First-principles data

Compound, Space group, System, Functional, Remark, Result
B19 MoRh, Pmma, "r2SCAN cell and atomic positions, with c > a > b", PBEsol, the lattice has imaginary phonons at 295 K in one or more functionals, ballistic conductance per area (across the (111) plane) 1.25 ×10¹⁵ S/m²
substitutional Cl at the O site in amorphous InGaZnO4 quenched at 3 K/ps, -, site mean, HISS, a learned potential made the glass; not checked against measurements, "reaction energy of filling the O vacancy (negative if favourable) (from ½Cl2, charge 0 when empty and +1 when filled, Fermi level at the conduction band minimum) -1.64 eV; reaction energy of filling the O vacancy (negative if favourable) (from ½Cl2, charge +2 when empty and +1 when filled, Fermi level at the conduction band minimum) -2.37 eV"
aqueous [Ga(H3SiO4)(OH)(H2O)4]⁺, -, "octahedral, singlet, ligand bound by 1 O, protonated at O ×3; ligand, in any protonation state: silicate", B3LYP-D4/C-PCM with 12 explicit outer waters, -, mean bond length from Ga to the ligand's O 1.924 Å; mean bond length from Ga to hydroxide 1.909 Å; mean bond length from Ga to water 2.063 Å; number of hydrogen bonds donated to the outer waters 10; number of hydrogen bonds accepted from the outer waters 4
gas-phase dissociative ionization e⁻ + AlMe2(tBu) → AlMe(tBu) + CH3⁺ + 2 e⁻, -, -, PBE0-D3(BJ)//ωB97X-D3(BJ), not checked against measurements, thermochemical threshold energy at 0 K 13.35 eV
bare (10-10) surface of GaN, -, "ordered monolayer of the thiol C18H38S (R-SH → RS* + H*, R = octadecyl, H* on a surface anion), 3.04 molecules/nm², 1 per cell", rev-vdW-DF2, this kind of calculation missed its lab check; such tilts were far too large, tilt of the tails from the surface normal 57 degrees
a regular Si-O bond near the interface of amorphous La2O3 on amorphous SiO2, -, "2.7 Å into the amorphous SiO2 from interface 1, total charge 0, reaction: Si-O + a free H atom → Si• + H-O", HISS + transition-state theory with a kT/h prefactor, "one path at one site in one model; an end point may not be fully relaxed; may include a change elsewhere in the stack; more than one step, with one saddle converged; not checked against measurements", log10 of the zero-point-corrected forward rate per second (at 125 °C) 9.4; log10 of the zero-point-corrected forward rate per second (at 400 °C) 11.1
aqueous [Fe(C3H4N2)(OH)(H2O)4]⁺, -, "octahedral, quintet, ligand bound by 1 ring N, protonated at ring N; ligand, in any protonation state: imidazole", B3LYP-D4/C-PCM with no outer waters, -, bond length from Fe to the ligand's ring N 2.139 Å; bond length from Fe to hydroxide 1.965 Å; shortest bond length from Fe to water 2.194 Å; longest bond length from Fe to water 2.393 Å
ionizing electron–RhF(CO)3 collision producing RhF(CO)2 + CO⁺ + 2e in the gas phase, -, -, PBE0-D3(BJ)//ωB97X-D3(BJ), not checked against measurements, thermochemical threshold energy at 0 K 15.27 eV
"AlCl3/a-HfO2, clean amorphous surface", -, "molecular adsorption, coverage 0.84 nm⁻²", RPBE-D3//r2SCAN+rVV10, "not checked against measurements; one small patch, and a learned potential made the glass", adsorption energy (against half a free Al2Cl6 molecule) -2.46 eV
outward H diffusion at the Si-terminated (112) surface of tetragonal MoSi2, -, "hydrogen at 1.2 atoms/nm², resurfacing from the most favorable site at most 2.15 Å deep to the most favorable surface site, quantum tunneling not included", BEEF-vdW + harmonic transition-state theory on rescaled rev-vdW-DF2 geometries and vibrations, not checked against measurements, log10 of the rate constant in s⁻¹ (200 °C) 8.0; log10 of the rate constant in s⁻¹ (300 °C) 8.9; log10 of the rate constant in s⁻¹ (400 °C) 9.6
amorphous indium gallium zinc oxide with an atomic ratio of In:Ga:Zn = 2:1:1, -, "Ga atom (bonded to 4 O; 2.72 Å from the defect) at an O vacancy holding one H (charge -1; as H on metal; the missing O was bonded to 1 In and 2 Ga; nearest metals Ga at 1.9 Å, In at 2.0 Å, Ga at 2.7 Å, Zn at 3.1 Å and Zn at 3.3 Å)", r2SCAN, "such values missed their lab check; a learned potential made the glass; it may ionize in a larger cell; metals trap two of the electrons, and in HSE06 such forms are almost never as stable as charge +1", quadrupole coupling C_Q of ⁷¹Ga -19.4 MHz; field-gradient asymmetry η 0.61
tetragonal (P42/nmc) HfO2 with Ti on 6.25% of the cation sites, -, "clamped to the polar phase's (001) plane at -3% biaxial strain, in its own lowest orientation, one quasi-random Hf30Ti2O64 cell", r2SCAN+rVV10, "the tetragonal cell is distorted, and is tetragonal only on average", density 10.377 g/cm³; effective polar phonon frequency 249 cm-1